Cu3PtNi2 in P3m1 by r2SCAN -> magnetic moment 0.2 μB/atom
IrGe2 in Fm-3m by HSE06 -> elastic constant C$_{44}$ 22.79 GPa, Poisson's ratio (Voigt–Reuss–Hill average) 0.436, isotropic aggregate V$_{P}$ 4.180 km/s, v$_{t}$ (polycrystal) 1.407 km/s, Debye temperature from elastic constants 184.8 K
Nb4Si3GeS4 in I-42m by rVV10 -> cell volume per atom 16 Å³ per atom
YTiP$_{2}$ in R-3m by PET-MAD-S 1.6 (machine-learned potential) -> G$_{VRH}$ 64.31 GPa, Young's modulus E in the Hill approximation 159.6 GPa, elastic constant C$_{11}$ 183.8 GPa, elastic constant C$_{12}$ 50.92 GPa, elastic constant C$_{13}$ 73.48 GPa, elastic constant C$_{33}$ 161.3 GPa
Sr$_{2}$Ru$_{2}$NiIrAs$_{4}$ in C222, -3.6% biaxial strain parallel to (010) by PET-OMat-S (machine-learned potential) -> cell volume per atom 20 Å³ per atom
HgInPSe in R3m by PET-MAD-S 1.6 (machine-learned potential) -> frequency of the lowest Γ-point optical mode (negative values denote imaginary frequencies) 29.92 cm⁻¹
In2Al3As3P2 in R3m, +1% biaxial strain in the (0001) plane by RS-DDH -> theoretical band gap 2.0 eV
Ni$_{2}$CuAl in I4/mmm, +0.5% biaxial strain parallel to (001) by LDA -> cell volume per atom 11 Å³ per atom